{"formula": "CrAl3", "sg": "I4/mmm", "case": "substitutional tungsten impurity at the chromium site, substitution level 1/8", "xc": "MACE-MPA-0 (machine-learned potential)", "substitution energy [eV]": -0.10}
{"formula": "BaTiO3", "sg": "C2221", "case": "Na substituting for Ba (site 2 of 2), 1 in 6", "xc": "hybrid DFT (HSE06)", "remark": "doubtful: it includes the strain energy of another functional's geometry", "substitution energy [eV]": 4.81}
{"formula": "ScTe", "sg": "P63/mmc", "case": "substitutional boron impurity at the tellurium site (site 2 of 2), substitution level 1/16", "xc": "r²SCAN+SOC", "remark": "doubtful: it includes the strain energy of another functional's geometry", "substitution energy [eV]": 2.10}
{"formula": "CdHg3STe3", "sg": "R3m", "case": "In substituting for Cd, 1 in 4", "xc": "PET-OMat-S (machine-learned potential)", "substitution energy [eV]": 0.10}
{"formula": "Cu3Sn", "sg": "P63/mmc", "case": "Ca substituting for Sn, 1 in 6", "xc": "DFT (r2SCAN)", "remark": "doubtful", "substitution energy [eV]": 0.15}
{"formula": "chalcopyrite CuAlS2", "case": "substitutional tellurium impurity at the aluminum site, substitution level 1/8", "xc": "DFT-PBEsol", "substitution energy [eV]": 4.40}
{"formula": "sudovikovite (PtSe2)", "case": "substitutional bismuth impurity at the platinum site, substitution level 1/9", "xc": "optB88-vdW", "remark": "doubtful: it includes the strain energy of another functional's geometry", "substitution energy [eV]": 0.80}
{"formula": "GaAl2P3", "sg": "P3m1", "case": "Ge substituting for Ga (site 2 of 2), 1 in 8", "xc": "DFT-PBEsol", "substitution energy [eV]": 1.40}